Computed values

1. tetragonal ScInPI (P4mm), pressure: 3 GPa: optB88-vdW volume per atom 25 Å3/atom
2. BiSb3Se4Te2, free-standing 2D crystal: GGA-PBEsol valence band maximum below the vacuum level 5.6 eV